| Formula | Symmetry | System | Theory | Result |
|---|---|---|---|---|
| Ga3Se2S | P3m1, No. 156 | As dopant on a Se site (AsSe) (site 4 of 4), site fraction 1/12 | r2SCAN+D3(BJ) | energy of substitution 1.8 eV |
| CrMgRbBr6 | - | slab cut parallel to the (11-20) plane, slab thickness of about 10 Å | WC | total magnetic moment per atom 0.3 Bohr magnetons per atom |